Computed values

We ran HSE06 + spin-orbit coupling on holes in InVO4 [Cmcm] and found that its Seebeck coefficient at room temperature and a carrier concentration of 1e+18 cm⁻³ is 571 uV/K, its Seebeck coefficient at room temperature and a carrier concentration of 1e+19 cm⁻³ is 375 uV/K, its Seebeck coefficient at room temperature and a carrier concentration of 1e+20 cm⁻³ is 204 uV/K and its Seebeck coefficient at room temperature and a carrier concentration of 1e+21 cm⁻³ is 120 uV/K.
When electrons in Sr2ZnMoO6 [I4/m] is calculated with HSE06 + spin-orbit coupling, the Seebeck coefficient at room temperature and a carrier concentration of 1e+18 cm⁻³ is -653 uV/K, the Seebeck coefficient at room temperature and a carrier concentration of 1e+19 cm⁻³ is -455 uV/K, the Seebeck coefficient at room temperature and a carrier concentration of 1e+20 cm⁻³ is -263 uV/K and the Seebeck coefficient at room temperature and a carrier concentration of 1e+21 cm⁻³ is -108 uV/K.
When electrons as charge carriers in Sr3B2S6 [C2/c] is calculated with HSE06 + spin-orbit coupling, the Seebeck coefficient at room temperature and a carrier concentration of 1e+18 cm⁻³ is -631 uV/K, the Seebeck coefficient at room temperature and a carrier concentration of 1e+19 cm⁻³ is -434 uV/K, the Seebeck coefficient at room temperature and a carrier concentration of 1e+20 cm⁻³ is -243 uV/K and the Seebeck coefficient at room temperature and a carrier concentration of 1e+21 cm⁻³ is -78 uV/K.
We ran r2SCAN + spin-orbit coupling on electrons in 2H-MoS2 [P63/mmc] (remark: The undoped crystal's own electrons and holes change the coefficient by 10 μV/K or more up to 10¹⁸ per cm³ at 900 K, and the second set's often at heavier doping and lower temperature too. Those values hang on the gap, and on giving electrons and holes the same relaxation time. r2SCAN usually makes a gap too narrow. HSE06 gives these bands a gap of 1.46 eV) and found that its Seebeck coefficient at room temperature and a carrier concentration of 1e+18 cm⁻³ is -644 uV/K, its Seebeck coefficient at room temperature and a carrier concentration of 1e+19 cm⁻³ is -447 uV/K, its Seebeck coefficient at room temperature and a carrier concentration of 1e+20 cm⁻³ is -257 uV/K and its Seebeck coefficient at room temperature and a carrier concentration of 1e+21 cm⁻³ is -94 uV/K.
We ran r2SCAN + spin-orbit coupling on electrons as charge carriers in yttrium dititanate [Cmc21] and found that its Seebeck coefficient at room temperature and a carrier concentration of 1e+18 cm⁻³ is -727 uV/K, its Seebeck coefficient at room temperature and a carrier concentration of 1e+19 cm⁻³ is -528 uV/K, its Seebeck coefficient at room temperature and a carrier concentration of 1e+20 cm⁻³ is -330 uV/K and its Seebeck coefficient at room temperature and a carrier concentration of 1e+21 cm⁻³ is -130 uV/K.
When electrons as charge carriers in NdIrSi3 [I4mm] is calculated with HSE06, the Seebeck coefficient at room temperature and a carrier concentration of 1e+18 cm⁻³ is 4 uV/K, the Seebeck coefficient at room temperature and a carrier concentration of 1e+19 cm⁻³ is 4 uV/K, the Seebeck coefficient at room temperature and a carrier concentration of 1e+20 cm⁻³ is 4 uV/K and the Seebeck coefficient at room temperature and a carrier concentration of 1e+21 cm⁻³ is 4 uV/K.
When electrons as charge carriers in BaLaAlO4 [P212121] is calculated with HSE06 + spin-orbit coupling, the Seebeck coefficient at room temperature and a carrier concentration of 1e+18 cm⁻³ is -620 uV/K, the Seebeck coefficient at room temperature and a carrier concentration of 1e+19 cm⁻³ is -423 uV/K, the Seebeck coefficient at room temperature and a carrier concentration of 1e+20 cm⁻³ is -229 uV/K and the Seebeck coefficient at room temperature and a carrier concentration of 1e+21 cm⁻³ is -76 uV/K.
When holes in WMo2Se2S4 [P3m1] is calculated with HSE06 + spin-orbit coupling, the Seebeck coefficient at room temperature and a carrier concentration of 1e+18 cm⁻³ is 504 uV/K, the Seebeck coefficient at room temperature and a carrier concentration of 1e+19 cm⁻³ is 307 uV/K, the Seebeck coefficient at room temperature and a carrier concentration of 1e+20 cm⁻³ is 130 uV/K and the Seebeck coefficient at room temperature and a carrier concentration of 1e+21 cm⁻³ is 42 uV/K.